First-principles data

Calculations on ZrCl4 adsorbed on amorphous Si3N4 with 4.3 F and 4.3 NH per nm² (coverage 0.86 per nm², intact) with r2SCAN+rVV10 (remark: one small patch, and a learned potential made the glass; the surface is metastable, as it has a lower form) yield a closest bonding distance of adsorbate Zr to surface N of 2.42 Å, a d$_{min}$(H···Cl) for N-H···Cl hydrogen bonds donated by the surface of 2.39 Å and a largest-magnitude change in Zr-Cl bond length on adsorption (signed) of 0.050 Å.